Mg3Cd3HfO8 (C2/m) | r²SCAN | εs 24.4
AgNaSn2Br6 (R3) | PBEsol | εs 27.8
Ba2MgB2O6 (R-3m) | r²SCAN | εs 11.3
Zn3Cd2In2S8 (F222) | PBEsol (remark: doubtful) | εs 10.2
YNaO2 (C2/m) | PBEsol (remark: doubtful: it relaxed to a cell whose proportions differ from the given one's by over 8%) | εs 14.5
beta-Ga2Se3 (Cc), +1.6% biaxial strain in the (001) plane | PBEsol (remark: doubtful) | εs 12.1
Rb2K3AgO2Te (Pmm2) | r2SCAN+D4 | εs 6.9
Ba2CuAgO3 (Cm) | PBEsol | εs 11.9
Hf2ZrSe6 (Cm) | r²SCAN (remark: doubtful) | εs 37.1
InVO4-I | r2SCAN+D3(BJ) | εs 9.5
Cs2ZrBrCl5 (Cm) | PBEsol | εs 8.4
KRbAsOF5 (Imm2) | r²SCAN | εs 5.3
CdZn2Te3 (Cc), +0.75% biaxial strain in the (001) plane | r²SCAN | εs 10.9
SrCaAlNbO6 (F-43m) | PBEsol | εs 127.2
AgZn2AlSe4 (I-42m) | r²SCAN | εs 9.2
Cs2TeCl4I2 (I4/mmm), at 1.5 GPa | r²SCAN | εs 7.9
Lu2B2O4SeS (Cm) | r²SCAN | εs 9.9
ordered Rb0.5Na0.5Br (R-3m) | PBEsol | εs 6.2
ordered NaBeAs0.5P0.5 (Imma) | PBEsol | εs 13.3
TaAsO5 (P4/nmm) | PBEsol | εs 18.5
SrSeO4 (I41/a), -0.75% biaxial strain in the (001) plane | r²SCAN | εs 9.0
Ba2SeF2 (I4/mmm) | PBEsol | εs 12.9
ZrGe2O6 (P-31m) | PBEsol | εs 22.0
KNa4CuO2Se (P4/mmm), -3% uniaxial strain along [001] | PBEsol | εs 7.8